Formula & Space group & Case & Functional & Remark & Result \\
\hline
vapor-phase conversion of IrF$_{6}$ to Ir(N(CH$_{3}$)$_{2}$)F$_{5}$ by protonolysis with HN(CH$_{3}$)$_{2}$ (byproduct HF) & - & - & r2SCAN-D4//ωB97X-D3(BJ) & the same calculation in ωB97M-V missed its lab check on transition metals' reaction enthalpies; spin-contaminated; strong spin-orbit coupling is left out & 298 K reaction enthalpy -145.6 kJ/mol \\
CH$_{3}$ adsorbed on C-precovered Mo(110) with 12.5 C atoms per nm² & - & A = 1.12 nm² & rev-vdW-DF2 & the surface itself rearranges; the layer rearranges into a lower form than its reference; an adsorbed state may be short-lived; may include a further rebuilding of the surface & nearest surface Mo distance from adsorbate C 2.22 Å; nearest surface Mo distance from adsorbate H 2.13 Å; maximum C–H bond distance in the adsorbate 1.14 Å \\
an O vacancy with added SH near the interface of amorphous HfO2 on amorphous In2O3 & - & 0.6 Å into the amorphous In2O3 from interface 1 & r2SCAN & one site in one model; the passivant doesn't stay bonded at the defect; this method missed its lab check & O–H bond length in charge state +3 0.973 Å; harmonic O-H stretch wavenumber, charge state +3 3630 cm^-1; anharmonic O–H stretching frequency, charge state +3 3446 cm^-1; harmonic O–²H stretching frequency, charge state +3 2642 cm^-1; anharmonic fundamental O–²H stretch wavenumber, charge state +3 2545 cm^-1 \\
intermediate in the aqueous oxidation of the Si-Si bond of Si(SiH3)F2-SiH3 (a cluster model of silicon) by ClO⁻ & - & 3 further explicit waters, etchant at 1 mol/L, multistep oxidation; at this point: adduct & ωB97M-V/SMD//B3LYP-D4 & - & Wiberg index of the scissile Si–Si bond to the leaving group 0.87; central Si atomic charge (IAO) 1.16 e; partial charge on the leaving silicon from intrinsic atomic orbital analysis 0.31 e; Si–O Wiberg index for the newly created bond 0.51 \\
amorphous Al2O3 with 7.2 OH per nm² & - & reaction [C2H3O2]* + MoOF4 → F* + [C2H3O2]MoOF3* at a full inhibitor layer of acetic acid (bound by AcOH + OH* → C2H3O2* + H2O; 5.4 per nm²), less one molecule per cell,, 1.11 nm² cell & r2SCAN+rVV10 & not checked against measurements; an unconfirmed saddle; one patch of a glass that a learned potential made; the reference layer relaxed to a lower form; the slab has a lower form & transition-state energy relative to the separated reactants -0.24 eV; activation energy from the adsorbed state 0.80 eV \\
the gas-phase dissociation GeHMe3 → GeMe3 + H & - & - & PBE0-D3(BJ)//ωB97X-D3(BJ) & not checked against measurements & bond dissociation energy at 0 K 3.49 eV \\
amorphous InGaZnO4 (cooled at 3 K/ps) & - & In atom (neighbours O at 2.03, 2.17, 2.20, 2.28 and 2.42 Å; H at 1.80 Å; nearest metal Ga at 2.96 Å; 1.8 Å from the defect) at interstitial H (charge -1; as H on metal; nearest metals In at 1.8 Å, Zn at 1.9 Å, Zn at 2.1 Å, Zn at 2.3 Å and In at 3.2 Å) & r2SCAN ΔSCF & not checked against measurements; a learned potential made the glass; usually not the lowest form at this charge; includes a lasting rearrangement of the glass; without the cell's charged background, about 0.2 eV higher per unit of positive charge & In 3d BE shift vs. mean In BE of the defect-free film -0.35 eV \\
amorphous Si3N4 with 4.3 NH2 and 4.3 NH per nm² & - & reaction C4H11O3Si* + H* → C4H10 + H2O3Si* at a full inhibitor layer of butyltrihydroxysilane (bound by Si(nBu)(OH)3 + NH2* → SiC4H11O3* + NH3; 3.4 per nm²), 1.16 nm² cell & transition-state theory on rev-vdW-DF2//r2SCAN+rVV10 & r2SCAN+rVV10 missed its lab check on layers' densities and losses; its edge-sharing tetrahedra may be unusually reactive; one patch of a glass that a learned potential made; the slab has a lower form & log₁₀ of the net reaction rate per surface site (s⁻¹) at 150 °C, side reactions ignored -22.8; log₁₀ of the net reaction rate per surface site (s⁻¹) at 250 °C, side reactions ignored -16.1; log₁₀ of the net reaction rate per surface site (s⁻¹) at 350 °C, side reactions ignored -11.5; log₁₀ of the net reaction rate per surface site (s⁻¹) at 450 °C, side reactions ignored -8.2 \\
amorphous In-Ga-Zn oxide (In:Ga:Zn = 1:3:6) & - & Ga atom (neighbours O at 1.88, 1.90 and 1.90 Å; H at 2.13 Å; nearest metal Zn at 2.72 Å; 1.7 Å from the defect) with the most spin in its sphere at an O vacancy holding one H (charge 0; as H on metal; the missing O was bonded to 1 Ga and 2 Zn; nearest metals Ga at 1.7 Å, Zn at 1.8 Å, Zn at 2.2 Å, Zn at 2.6 Å and Ga at 3.2 Å) & r2SCAN & not checked against measurements; a learned potential made the glass; this method's Ga and In couplings were 30 to 70% too small in two measured radicals; the isotropic part lacks core polarization; this form is never the stable one in HSE06 & a$_{iso}$ for ⁶⁹Ga 2286 MHz; smallest-magnitude principal component of the ⁶⁹Ga HFC tensor 2221 MHz; principal ⁶⁹Ga hyperfine coupling constant of intermediate magnitude 2223 MHz; ⁶⁹Ga hyperfine tensor eigenvalue of greatest magnitude 2415 MHz \\
one W atom on free-standing monolayer 1T-PtS2 with two S vacancies, one in each face and as close as they can be & - & - & RPBE on r2SCAN+rVV10 geometries & not checked against measurements; the empty opening is metastable; a trap on the path costs more to leave & ΔE‡ for passage through the sheet, relative to the landing site 0.14 eV \\
gas-phase dissociative ionization e⁻ + Zr(NEt2)2 → Zr(NEt2) + NEt2⁺ (rearranged) + 2 e⁻ & - & - & B2GP-PLYP-D3(BJ)//ωB97X-D3(BJ) & not checked against measurements; a ground state's spin is unsure & thermodynamic energy threshold E$_{thr}$ at 0 K 8.98 eV \\
the reaction NH* + O* → OH* + N* on Mo/N-terminated β-Mo2N(001) & - & - & rev-vdW-DF2 & not checked against measurements & ΔE$_{r}$ (each adsorbed species calculated separately) 0.29 eV \\
MoSi$_{2}$ (molybdenum disilicide) & I4/mmm, tetragonal & unsupported (001) film with a thickness of 0.39 nm, made, atomic layers: 3, termination: Si on Mo (both surfaces), as-cut outer layer spacing: 1.29 Å & RPBE on rescaled r2SCAN geometries & the relaxation wasn't fully converged; functionals differ widely on its moments & N(E$_{F}$) 1.20 states/(eV atom) \\
transfer of SiH$_{3}$ from adsorbed cyclo[C(CH$_{2}$CH$_{3}$)(SiH$_{3}$)CHCHCHCH] to the (Ni,Si)-terminated (111) face of NiSi to leave an adsorbed EtCp ligand & - & - & rev-vdW-DF2 & not checked against measurements & ΔE$_{r}$ (each adsorbed species calculated separately) -1.17 eV \\
amorphous phase of In-Ga-Zn-O with 1:3:2 cation stoichiometry & - & O atom (bonded to 2 In and 1 Ga; to 3 In and 1 Ga without the defect; 3.88 Å from the defect) at interstitial H (charge -1; as a hydroxyl; nearest metals Zn at 2.4 Å, Zn at 2.5 Å, Ga at 2.5 Å, Zn at 2.8 Å and In at 3.1 Å) & HSE06 on r2SCAN geometries & such values missed their lab check; a learned potential made the glass; metals trap two of the electrons, and in HSE06 such forms are almost never as stable as charge +1; includes a lasting rearrangement of the glass & ¹⁷O quadrupolar coupling constant C_Q 2.93 MHz \\
free-standing rutile (P42/mnm) SnO$_{2}$(001) slab with 5 cation layers & - & clean surface & r2SCAN+rVV10 & not checked against measurements & surface formation energy (mean of both faces) 2.41 J/m²; energy difference ΔE relative to the bulk tetragonal rutile (P42/mnm) phase 1358.3 meV per cation; vacuum-level difference ΔE$_{vac}$ between the two sides (absolute value) 0.00 eV \\
COH adsorbed on δ-Ni$_{2}$Si(100) (b < a < c setting) with Ni termination & - & - & rev-vdW-DF2 & - & nearest surface Ni distance from adsorbate C 1.89 Å; nearest surface Si distance from adsorbate C 2.16 Å; internal C-O bond length of the adsorbate 1.34 Å; internal O-H bond length of the adsorbate 0.98 Å \\
two-atom system of uncharged P and As in free space & - & lowest state found, impact parameter b = 0, vs. E$_{cm}$ & scalar-relativistic PBE0 & not checked against measurements & apsis of the collision at 1000 eV 0.4986 Å; apsis of the collision at 3000 eV 0.3286 Å \\
CaMgPb & Pnma & r2SCAN structure, axes b < a < c & LAK & its Fermi surface is small, so slight doping could change this greatly & G/A (ballistic) across (001) 0.0503 ×10¹⁵ S/m²; G/A (ballistic) across (100) 0.0363 ×10¹⁵ S/m²; G/A (ballistic) across (010) 0.0472 ×10¹⁵ S/m²; G/A (ballistic) across (110) 0.0456 ×10¹⁵ S/m²; G/A (ballistic) across (101) 0.0462 ×10¹⁵ S/m²; G/A (ballistic) across (011) 0.0470 ×10¹⁵ S/m² \\
single Ru adatom at an A step (with a square microfacet), with Sb in every third site of its edge, of Ru(0001) & - & - & transition-state theory on RPBE with PBEsol's prefactor & the same calculation in r2SCAN+rVV10 missed its lab check on barriers; the adatom is metastable, as it's lower once it enters or rearranges the surface; functionals disagree on its spin; the added element's arrangement is assumed & Γ$_{edge}$ per path for hops along the step foot at 25 °C 8.9e-12 s⁻¹; Γ$_{edge}$ per path for hops along the step foot at 100 °C 5.6e-07 s⁻¹; Γ$_{edge}$ per path for hops along the step foot at 250 °C 0.17 s⁻¹; Γ$_{edge}$ per path for hops along the step foot at 400 °C 180 s⁻¹ \\
the gas-phase reaction [Mg(SiH3)2]2 → 2 Mg(SiH3)2 & - & - & a collision-limit estimate on ωB97M(2)//PBE0-D3(BJ) & not checked against measurements & upper-limit estimate of log10(k$_{∞}$ / s⁻¹) at T = 200 °C 9.4; upper-limit estimate of log10(k$_{∞}$ / s⁻¹) at T = 300 °C 11.1; upper-limit estimate of log10(k$_{∞}$ / s⁻¹) at T = 400 °C 12.2 \\
the aqueous cleavage of the Ge-H bond of GeH(SiH3)F-H (a cluster model of SiGe) by water & - & 3 further explicit waters, in pure water, associative path & ωB97M-V/SMD//B3LYP-D4 & this method missed its lab check; ωB97M-V's barriers for Ge and SiGe are far above those from measured etch rates & gas-phase electronic term ΔE‡_gas of the Gibbs energy of activation at 25 °C 147.0 kJ/mol; implicit solvation term in ΔG‡ (25 °C) -44.1 kJ/mol; ΔZPE term of the free-energy barrier ΔG‡ at 25 °C -8.2 kJ/mol; thermal contribution to the activation enthalpy (excluding zero-point energy) at 25 °C -1.2 kJ/mol; −TΔS‡ at 25 °C 44.3 kJ/mol \\
silicon (100) surface in the 2×1 reconstruction with one chlorine atom bonded to each dimer atom & - & C atom (in C11H13Hf; bonded to 3 H and Hf) of reacted HfCp2Me2 (split into C11H13ClHf (with Cl from the slab, with no bond to the surface) and CH3 (on Si)), adsorption density 0.85 nm⁻² & HSE06 ΔSCF on r2SCAN+rVV10 geometries & not checked against measurements; other products may be lower & core-level C 1s binding-energy shift (relative to C bonded to 3 H and Hf in gaseous HfCp2Me2) -0.32 eV \\
α-cristobalite SiO$_{2}$(101) surface with 4.9 single silanol groups per nm² & - & Si atom (bonded to 2 F, and to O of the surface) of intact adsorbed SiF2, adsorption density 0.61 nm⁻² & PBEsol ΔSCF on r2SCAN+rVV10 geometries & its lab check passed, but had no case like this; at best metastable, as a reacted form is lower & Si 2p3/2 core-level binding energy (CLBE, from the surface's pre-adsorption vacuum level, aligned to one measured peak) 108.38 eV; Si 2p3/2 CLS relative to the substrate component -0.02 eV \\
Co & P63/mmc & N migration by the interstitial mechanism, ferromagnetic, in the fastest direction, within the (001) plane & PBEsol + harmonic transition-state theory on rescaled RPBE geometries and vibrations & the same calculation in RPBE missed its lab check on diffusivities & log10 diffusivity (m²/s, T = 100 °C) -24.5; log10 diffusivity (m²/s, T = 400 °C) -16.3; log10 diffusivity (m²/s, T = 800 °C) -12.6; apparent activation energy of the diffusion coefficient at 400 °C 1.36 eV; base-10 logarithm of the Arrhenius prefactor for diffusion in m²/s at 400 °C -6.2 \\
gaseous LaMe2(OH)⁻ & - & doublet, anion of: hydroxodimethyllanthanum & ωB97X-D3(BJ) & - & center-to-ligand La-C separation 2.562 Å; R_La–O 2.206 Å; C-La-C bond angle 105 degrees; C-La-O bond angle 107 degrees \\
rock salt AlN with Cr on 33.3% of the cation sites & - & stress-free, one quasi-random Al32Cr16N48 cell & r2SCAN+rVV10 & not checked against measurements; an electronic state is unsure & a lattice parameter 4.085 Å \\
CH$_{3}$NCH$_{2}$_ad on N-term. ε-TaN(10$\bar{1}$1) & - & - & r2SCAN+rVV10//rev-vdW-DF2 & the same calculation in rev-vdW-DF2 missed its lab check & ΔE$_{ads}$ (negative for stable adsorption) -3.58 eV; ΔE$_{f}$ (vs. CH$_{4}$(g), NH$_{3}$(g), H$_{2}$(g)) -0.09 eV \\
CFO* dissociation to CF* + O* at the (111) surface of rhodium & - & - & rev-vdW-DF2 & this method missed its lab check & activation energy from the adsorbed reactant 1.51 eV \\
surface dissociation step CH$_{3}$NCH$_{2}$* + * → CH$_{2}$NCH$_{2}$* + H* on Al/Co-terminated CoAl(110) & - & - & harmonic transition-state theory on rev-vdW-DF2 & this method missed its lab check on barriers & base-10 logarithm of the forward reaction rate constant in s⁻¹ at 200 °C 5.9; base-10 logarithm of the forward reaction rate constant in s⁻¹ at 300 °C 7.2; base-10 logarithm of the forward reaction rate constant in s⁻¹ at 400 °C 8.1; log10 of the backward rate constant in site⁻¹ s⁻¹ at 300 °C and unit coverages 5.7; log10 of the fraction of gas-phase collisions with the surface that lead to reaction at 300 °C 0.0 \\
hydroxyl-covered monoclinic ZrO$_{2}$($\bar{1}$11) with 4.5 bridged OH groups per nm² & - & band of the antisymmetric Mo-O stretch of O bonded to Mo and Zr (2 modes per cell) at the reacting site after the step O-H* + MoO2Cl2 → O-MoO2Cl* + HCl, simulation cell of 1.3 nm² & rev-vdW-DF2 & the product may have lower forms & average bond length for the stretching mode 1.783 Å \\
decomposition SiHCl$_{3}$* → SiHCl$_{2}$* + Cl* over Si-terminated PtSi(011), indexed with b < a < c & - & - & harmonic transition-state theory on optB88-vdW//rev-vdW-DF2 & the same calculation in rev-vdW-DF2 missed its lab check on barriers; the saddle is mainly another motion than the bond's breaking & base-10 logarithm of the forward reaction rate constant in s⁻¹ at 200 °C 7.1; base-10 logarithm of the forward reaction rate constant in s⁻¹ at 300 °C 8.1; base-10 logarithm of the forward reaction rate constant in s⁻¹ at 400 °C 8.7; log10 of the backward rate constant in site⁻¹ s⁻¹ at 300 °C and unit coverages -3.3; log10 of the fraction of gas-phase collisions with the surface that lead to reaction at 300 °C -4.0 \\